{"compound": "iron telluride", "space_group": "Cmme", "system": "ε_biax = +2.4% in the (001) plane, all other strains zero", "method": "rev-vdW-DF2", "avg. NN distance rNN [Å]": 2.543, "distance from tellurium to the closest atom in its first coordination shell [Å]": 2.543, "longest Te bond length in the first coordination shell [Å]": 2.543}